{"formula": "low-density a-InGaZnO4 model with ρ = 5.24 g·cm⁻³", "case": "O atom (bonded to 2 In and 1 Ga; 3.50 Å from the defect) at an O vacancy (charge 0; the missing O was bonded to 3 In and 1 Zn; nearest metals In at 1.5 Å, In at 2.0 Å, Zn at 2.8 Å, In at 2.8 Å and In at 3.3 Å)", "xc": "r²SCAN", "remark": "not checked against measurements; a learned potential made the glass; with the core hole its sign may differ", "initial-state chemical shift of the O 1s binding energy from its mean in the defect-free film [eV]": 0.19, "initial-state O 1s core-level binding energy shift relative to the same atom in the defect-free structure [eV]": -0.05}